Formula & Symmetry & System & Functional & Result \\
\hline
cubic PdSe2(001) surface & - & 6.3 Å slab & GGA-PBE & density of states N(E) averaged over approximately E_F ± 0.2 eV 0.244 states/eV per atom \\
NbSSe & P-3m1, #164 & - & GGA-PBEsol & density of states N(E) averaged over approximately E_F ± 0.2 eV 0.881 states/eV per atom \\
In2GaTe3 (indium gallium telluride) & Immm, #71 & (100) face, 4.3 Å slab & r2SCAN meta-GGA & density of states N(E) averaged over approximately E_F ± 0.2 eV 0.507 states/eV per atom \\
CrFeTe2 (chromium iron telluride) & Imm2, #44 & (010) face, 17.1 Å slab & AM05 & density of states N(E) averaged over approximately E_F ± 0.2 eV 0.793 states/eV per atom; DOS spin polarization near E_F -14.70 %; largest atomic spin magnetic moment 4.137 μB \\